Calculated properties

r2SCAN+rVV10 run on rhombohedral GeSb₂Te₄ (GST124) (R3m) finished: lattice constant a = 4.247 angstrom, c = 42.02 angstrom
DFT-PBE run on cubic TbAuCu₄ (F4̄3m), Hf_Tb defect, 1 in 4 finished: lattice constant a = 7.108 angstrom, ⟨d_NN⟩ (dopant site, 16-fold coordination) = 2.930 angstrom, change in cell volume per atom = -2.027 %
DFT-r2SCAN run on In2Al2N3As (Pm), O substituting for N (site 1 of 3), 8.33% O finished: lattice constant a = 5.564 angstrom, cell parameter along the b axis = 3.544 angstrom, c = 6.304 angstrom, ⟨d_NN⟩ (dopant site, 2-fold coordination) = 1.809 angstrom, change in cell volume per atom = 0.918 %
DFT-PBEsol run on monoclinic MgMnSeTe (Pm) finished: lattice constant a = 6.863 angstrom, cell parameter along the b axis = 3.947 angstrom, c = 6.873 angstrom
DFT-PBE run on tetragonal SrFeNO₂ (P4/mmm) finished: lattice constant a = 4.002 angstrom
DFT-PBEsol run on rock salt lanthanum arsenide (Fm3̄m), Sr_La defect, 1 in 27 finished: lattice constant a = 6.116 angstrom, ⟨d_NN⟩ (dopant site, 6-fold coordination) = 3.122 angstrom, change in cell volume per atom = 0.267 %
DFT-r2SCAN run on B11 TiCu finished: lattice constant a = 3.105 angstrom, c = 5.872 angstrom, density = 6.537 g/cm³, ⟨d_NN⟩ = 2.583 angstrom, smallest interatomic separation = 2.539 angstrom [expt.: a = 3.107, c = 5.919 Å (γ, B11); TiCu (amorphous): density = 6.25 g/cm³]
PBE+D3(BJ) run on trigonal Mo₂WS₅Se (P3m1), Al_W defect, 1 in 4 finished: lattice constant a = 3.198 angstrom, c = 17.94 angstrom, ⟨d_NN⟩ (dopant site, 6-fold coordination) = 2.398 angstrom, change in cell volume per atom = 0.267 %
DFT-PBEsol run on Cd2SSe (R3m), Bi substituting for Cd (next to 1 S and 3 Se), under -3% of biaxial strain in the (0001) plane ({111} on the underlying cubic axes), 1 in 14 finished: lattice constant a = 4.086 angstrom, c = 21.66 angstrom, ⟨d_NN⟩ (dopant site, 4-fold coordination) = 2.787 angstrom, change in cell volume per atom = 2.501 %
DFT-r2SCAN run on tetragonal CdCr₂S₄ (cadmium chromium sulfide) (I4₁/amd) finished: lattice constant a = 7.271 angstrom, c = 10.29 angstrom
DFT-r2SCAN run on rhombohedral HfNbCN (R3m), Zr_Hf defect, 14.3% Zr finished: lattice constant a = 3.188 angstrom, c = 15.74 angstrom, ⟨d_NN⟩ (dopant site, 6-fold coordination) = 2.288 angstrom, change in cell volume per atom = 0.260 %
DFT-PBEsol run on tetragonal ordered Ga₀.₅Al₀.₅P (P4̄m2) finished: lattice constant a = 3.859 angstrom, c = 5.451 angstrom